Simulation summary

P63mc CdS(0001)A on R-3c Cr2O3(0001) by r²SCAN+rVV10 with HSE06 band edges => valence band offset Ev(CdS) − Ev(Cr2O3) 0.76 eV, conduction band offset Ec(CdS) − Ec(Cr2O3) -1.60 eV
P-4m2 InGaAs2(100) [zincblende (110)] on F-43m GaAs(110) by r²SCAN+rVV10 with dielectric-dependent hybrid r²SCAN band edges (remark: not checked against measurements) => valence band offset Ev(InGaAs2) − Ev(GaAs) 0.16 eV, conduction band offset Ec(InGaAs2) − Ec(GaAs) -0.60 eV
orthorhombic MgGeN2(120)/tetragonal CaMoO4(101) heterointerface by r²SCAN+rVV10 with HSE06 band edges => valence band offset Ev(MgGeN2) − Ev(CaMoO4) 2.14 eV, conduction band offset Ec(MgGeN2) − Ec(CaMoO4) 1.49 eV
I-42d MgSiAs2(001) on Fm-3m NdN(100) by r²SCAN+rVV10 with HSE06 band edges (remark: 4f levels left out) => valence band offset Ev(MgSiAs2) − Ev(NdN) 0.25 eV, conduction band offset Ec(MgSiAs2) − Ec(NdN) 1.51 eV
I-42d ZnSiAs2(110) on F-43m GaP(110) by r²SCAN+rVV10 with dielectric-dependent hybrid r²SCAN band edges (remark: not checked against measurements) => valence band offset Ev(ZnSiAs2) − Ev(GaP) 0.39 eV, conduction band offset Ec(ZnSiAs2) − Ec(GaP) -0.14 eV
Pnma GdScO3(100) on Pnma NaMgF3(001) by r²SCAN+rVV10 with HSE06 band edges (remark: 4f levels left out) => valence band offset Ev(GdScO3) − Ev(NaMgF3) 3.62 eV, conduction band offset Ec(GdScO3) − Ec(NaMgF3) 0.29 eV
cubic AlP(110)/tetragonal Ga2AsP(100) [zincblende (110)] heterointerface, fit 3 by hybrid DFT (HSE06) (remark: this method missed its lab check) => valence band offset Ev(AlP) − Ev(Ga2AsP) -0.91 eV, conduction band offset Ec(AlP) − Ec(Ga2AsP) -0.41 eV
orthorhombic PdSe2(001)/orthorhombic LaOS(201) heterointerface by r²SCAN+rVV10 with HSE06 band edges => valence band offset Ev(PdSe2) − Ev(LaOS) -0.05 eV